DFT results

amorphous InGaZnO4 with a low mass density of 5.24 g cm⁻³, Ga atom (bonded to 4 O; 2.64 Å from the defect) at interstitial H (charge +1; as a hydroxyl; nearest metals Ga at 2.4 Å, Ga at 2.5 Å, Ga at 2.5 Å, Ga at 2.6 Å and Zn at 2.8 Å)
functional: HSE06 on r2SCAN geometries
remark: such values missed their lab check; a learned potential made the glass
quadrupole coupling C_Q of ⁷¹Ga: -17.1 MHz